Simulation summary

We ran HSE06 ΔSCF on r2SCAN+rVV10 geometries on an F atom (in C5H3F6O2; bonded to C; one of 6 alike) of reacted hexafluoroacetylacetone (enol) (turned into C5H3F6O2 (with H from the slab, on Si)) on H–Si(111) (one Si–H bond per top-layer atom) (coverage 0.87 × 10¹⁴ cm⁻²) (remark: not checked against measurements; other products may be lower) and found that its core-level F 1s binding-energy shift (relative to F bonded to C in gaseous Hhfac, a mean over 6 such atoms) is -1.74 eV.
When an intermediate of the gas-phase ligand exchange Rh(acac)(cod) + AlCl3 → Rh(cod)Cl + Al(acac)Cl2 (singlet, with both the old and the new bonds; acac: acetylacetonate, cod: 1,5-cyclooctadiene) is calculated with ωB97X-D3(BJ), the entropy at 298 K and 1 bar relative to the separated reactants is -180.6 J/(mol K) and the total Hirshfeld charge on the first reactant's atoms is 0.36 e.
We ran PBE0-D3(BJ)//ωB97X-D3(BJ) on gaseous IrO(hfac)(CO)2 (hfac: hexafluoroacetylacetonate) and found that its energy of the triplet relative to the singlet is 36.5 kJ/mol.
We ran HISS on Mn at the Ga position next to Ge at the Ga position in wurtzite GaN in P63mc, no. 186 (N↑ − N↓ equivalent to 4 μB at q = +1 and 5 μB at q = 0) (remark: such values missed their lab check) and found that its emission width at 0 K (electron capture at charge +1) is 0.55 eV and its emission width at 0 K (hole capture at charge 0) is 0.45 eV.
We ran LAK with a full core hole on r2SCAN geometries on an O atom (neighbours Ga at 1.87 Å (which has 4 O), Ga at 1.88 Å (4 O), Ga at 1.97 Å (4 O); 1.99 Å from the defect) at an O vacancy (charge +2; the missing O was bonded to 1 In and 2 Ga; nearest metals Ga at 2.1 Å, Ga at 2.3 Å, In at 2.4 Å, Ga at 3.1 Å and Ga at 3.2 Å) in amorphous InGaO_x (In/Ga = 1/5) (remark: such values missed their lab check; a learned potential made the glass; includes a lasting rearrangement of the glass) and found that its shift of the onset of the O K-edge absorption (relative to the same atom without the defect) is 0.35 eV and its shift of the centroid of the O K-edge absorption (relative to the same atom without the defect) is -0.11 eV.
We ran a mean-field microkinetic model on r2SCAN+rVV10//rev-vdW-DF2 (worse than guessing on published processes) on thermal ALD of Rh on Rh(111) from Rh(Me-amd)(CO)2, then O2, then H2 (doses: 10 Pa for 2 s then 100 Pa for 10 s then 100 Pa for 10 s, with 5 s purges, Me-amd: N,N'-dimethylacetamidinate) (remark: this model missed its lab check; depends on steps whose barriers are unknown; the model has no sink for the precursor's carbon, so any that stays limits growth; the slab's lower magnetic state isn't used; no growth of Rh, with solid C favoured; that may be false, as this functional puts deposition too far uphill) and found that its net Rh growth per cycle (100 °C) is 0.014 atoms/nm².
We ran LAK on r2SCAN geometries on an O atom (bonded to 1 In, 1 Ga and 2 Zn; 2.88 Å from the defect) at an O vacancy holding one H (charge +1; as H on metal; the missing O was bonded to 2 In and 1 Ga; nearest metals In at 2.1 Å, In at 2.3 Å, Ga at 2.7 Å, Zn at 3.0 Å and Ga at 3.2 Å) in amorphous In-Ga-Zn-O (In:Ga:Zn = 2:1:3) (remark: such values missed their lab check; a learned potential made the glass; includes a lasting rearrangement of the glass; the sign means little, as η is near 1) and found that its quadrupole coupling C_Q of ¹⁷O is -3.06 MHz.
We ran LC-ωPBE-D3(BJ)/SMD//B3LYP-D4 with no outer waters on the ligand substitution [Mo(H2O)6]³⁺ + C2H4NO2⁻ → [Mo(C2H4NO2)(H2O)4]²⁺ + 2 H2O in water (ligand, in any protonation state: glycinate) (remark: the same calculation in ωB97M-V/SMD missed its lab check; the method's mean absolute error on like measurements is 10.4 log units) and found that its log10 of the binding constant at 25 °C is 22.4.
We ran HSE06 on Zn at the Al position next to Hf at the Al position in wurtzite AlN in P63mc, no. 186 (charge -1, spin 1/2, about Cs symmetry, nucleus: Al with 4 N at 1.87 to 1.90 Å, 5.28 Å from the atom with the most spin) and found that its quadrupole coupling eQVzz/h of ²⁷Al is 2.01 MHz, its field-gradient asymmetry η is 0.28, its net spin on the atom (in its Voronoi cell) is 0.008 electrons, its net s spin on the atom (in its PAW sphere) is 0.002 electrons, its net p spin on the atom (in its PAW sphere) is 0.002 electrons and its net d spin on the atom (in its PAW sphere) is 0.001 electrons.
When C_O + H near the interface of amorphous HfO2 on amorphous InGa3Zn2O8 (within non-crystalline InGa3Zn2O8, 6.8 Å from interface no. 2) is calculated with HISS (remark: one site in one model; a metastable level in HSE06; the glass itself may hold the carrier; the passivant doesn't stay bonded at the defect; includes a wider rearrangement of the stack; an unsure charge correction; its depth differs with its charge; the same calculation in HSE06 missed its lab check), the transition level above valence band of amorphous InGa3Zn2O8 (+7/+5) is 3.53 eV.
We ran PBEsol on r2SCAN geometries on a recoiling In atom in InGaAs2 (CuAu-ordered zinc blende structure, bonded to 4 As, 144-atom cell at 0 K, kicked about 3° off [-1-1-1], 67° from pointing at a bonded neighbour, on a line that passes 2.1 Å from the As atom 4.3 Å ahead, one trajectory after a recoil of 9.09 eV) (remark: not checked against measurements; may be off, as a trajectory didn't conserve energy well) and found that its potential energy over the perfect crystal's (at the trajectory's highest frame) is 6.36 eV.
When Li at an interstitial site next to Sn at the Si position in alpha-quartz SiO2 in P3221, no. 154 (ground-state configuration in each charge state) is calculated with HSE06 (remark: the supercell may bias an open shell's anisotropy; not checked against measurements), the transition level above the valence band top at a hydrostatic volume change of -1.5% (+1/0) is 4.749 eV, the transition level above the valence band top at a hydrostatic volume change of +1.5% (+1/0) is 4.627 eV, the transition level above the valence band top at -2% biaxial strain in the (001) plane (+1/0) is 4.805 eV, the transition level above the valence band top at -1% strain under uniaxial stress along [100] in the most favourable orientation (+1/0) is 4.732 eV and the transition level above the valence band top at +1% strain under uniaxial stress along [100] in the most favourable orientation (+1/0) is 4.611 eV.
We ran rev-vdW-DF2 on the sublimation Ti2(C7H17N2O)4O2(s) → Ti2(C7H17N2O)4O2(g) (C7H17N2O has SMILES CN(C)CC([O-])CN(C)C) (molecular solid, space group C2/c, 2 f.u. per primitive cell, ordered approximation to the disordered crystal) (remark: this method missed its lab check on differences between like compounds; this functional's sublimation energies depend on the pseudopotentials) and found that its static sublimation energy (no vibrations) is 195.2 kJ/mol, its sublimation enthalpy at 298 K (estimated as the static energy minus 2RT) is 190.3 kJ/mol, its energy to separate the crystal into unrelaxed molecules is 210.9 kJ/mol and its energy change of a free molecule on relaxing from its shape in the crystal is -15.7 kJ/mol.
When an extra Ni atom in amorphous Si4O5N2 (charge +1, Fermi level at mid-gap, mean over cells' lowest sites) is calculated with PBEsol on r2SCAN geometries (remark: not checked against measurements; a learned potential made the glass), the solution energy (against bulk Ni) is 2.27 eV and the solution energy (against a free Ni atom) is -3.19 eV.
When antipolar orthorhombic (Pbca) ZrO2 with Ho on 12.5% of the cation sites and compensating vacancies on 3.12% of the O sites (stress-free, one quasi-random Zr28Ho4O62 cell) is calculated with r2SCAN (remark: not checked against measurements; a more distorted form of the stress-free polar phase is lower), the energy relative to the polar Pca21 phase is -14.8 meV per formula unit.
We ran RPBE//rev-vdW-DF2 on Si2H6* → 2 SiH3* on O-precovered Ru(10-15) (8.9 O/nm²) (A = 1.35 nm²) (remark: it may split as it lands; the layer rearranges into a higher form than its reference, and a lower one may exist; the search may have missed a lower arrangement of the layer) and found that its activation barrier from the adsorbed reactant is 0.51 eV.
When gaseous IrCp(CO)(py) (name: carbonyl(cyclopentadienyl)(pyridine)iridium) is calculated with G0W0@ωB97X-D3(BJ)//ωB97X-D3(BJ) (remark: not checked against measurements), the binding energy of occupied level 1 (counted from the highest, with levels of like energy grouped) is 5.9 eV, the binding energy of occupied level 2 (counted from the highest, with levels of like energy grouped) is 6.9 eV, the binding energy of occupied level 3 (counted from the highest, with levels of like energy grouped) is 7.8 eV, the binding energy of occupied level 4 (counted from the highest, with levels of like energy grouped) is 8.4 eV, the binding energy of occupied level 5 (counted from the highest, with levels of like energy grouped) is 9.2 eV and the binding energy of occupied level 6 (counted from the highest, with levels of like energy grouped) is 9.7 eV.
When Zn at the coincidence interface of Ru(0001) with TiN(001) (one solute atom per 1.01 nm², matched at 16:11 surface cells, rotated by 4.3°, TiN strained by 3.1% and -0.2%) is calculated with RPBE (remark: the same calculation in r2SCAN missed its lab check; an idealized interface, with no sites tried inside the TiN), the Rice-Wang change in the work of separation per solute atom (negative if embrittling) (solute on the Ru fracture surface) is -0.27 eV.
When the TS of water-induced In–N bond cleavage in In(OH)2(H2O)–NHIn(OH)2(H2O), an InN cluster model, in aqueous solution (3 further explicit waters, in pure water, hydrolysis; at this point: In-N breaks and H transfer) is calculated with B3LYP-D4/C-PCM, the In-N distance (bond to the leaving group) is 2.919 Å and the magnitude of the imaginary frequency is 140 cm-1.
We ran rev-vdW-DF2 on NH2 adsorbed on Mo(110) precovered with 1.7 acac per nm² (1.75 nm² cell, acac: acetylacetonate) (remark: the search may have missed a lower arrangement of the layer) and found that its net Bader charge on the adsorbate is -0.49 e, its work function change on adsorption is -0.10 eV and its highest harmonic wavenumber of the adsorbate is 3411 cm-1.
When the reaction La-O + NH3 → La-NH2 + H-O of one molecule with one La-O bond in La2O3 (amorphous) (one typical reaction site, bond length 2.34 Å, first shell of the attacked La: 7 O, of the leaving O: 4 La at 96°, 102° and 102° to the bond) is calculated with transition-state theory on r2SCAN+rVV10 (remark: not checked against measurements; a learned potential made the glass; other bonds change too; the search is unsure in glasses with a metal; the attacked bond doesn't fully break; a higher saddle may lie on the way; no tunnelling or back reaction), the log10 of the rate per bond in s⁻¹ (in equilibrium with the gas at 1 bar, 400 °C) is -4.4 and the log10 of the rate per bond in s⁻¹ (in equilibrium with the gas at 1 bar, 900 °C) is -0.4.
When AlMe2Cl adsorbed on fluorinated rutile SnO2(110), with 4.7 terminal F and 4.7 bridging F per nm² (coverage 0.78 per nm², reacted: its Al on 2 F, rearranged, and in the adsorbate 1 Al-C bond opened and 1 C-C bond formed) is calculated with rev-vdW-DF2//r2SCAN+rVV10 (remark: not checked against measurements; electrons probably enter the slab's conduction band, so it's sensitive to the cell and method; depends on the slab's thickness; counts from the monomer, though the vapour can be largely dimers), the reactive adsorption energy from the gas (negative if exothermic) is -3.84 eV.
We ran PBEsol on a perovskite CaTiO3/CaHfO3 (001) superlattice (alternating 1 and 1 cation layers, zero stress, P21, pseudocubic a ≤ b, monodomain at 0 K, clamped) (remark: the same calculation in r2SCAN+rVV10 missed its lab check; the cell is polar, so this may be a frozen ferroelectric's response; r2SCAN+rVV10 overestimates undoped CaTiO3's permittivity) and found that its mean static permittivity is 44.5, its static permittivity normal to the layers is 42.2, its static permittivity along a is 53.0, its static permittivity along b is 38.4 and its static permittivity along c is 42.2.
We ran transition-state theory with Eckart tunneling on PBE0-D3(BJ)//ωB97X-D3(BJ) on the insertion reaction Ti(CH3)Cl3 + SiCl2 → Ti(SiCl2CH3)Cl3 in the gas phase (remark: the same calculation in ωB97M-V missed its lab check on rates; may be far slower at low pressure) and found that its log10 of the rate constant in cm³ molecule⁻¹ s⁻¹ (100 °C, high-pressure limit) is -13.8, its log10 of the rate constant in cm³ molecule⁻¹ s⁻¹ (200 °C, high-pressure limit) is -14.0, its log10 of the rate constant in cm³ molecule⁻¹ s⁻¹ (300 °C, high-pressure limit) is -14.1 and its log10 of the rate constant in cm³ molecule⁻¹ s⁻¹ (400 °C, high-pressure limit) is -14.1.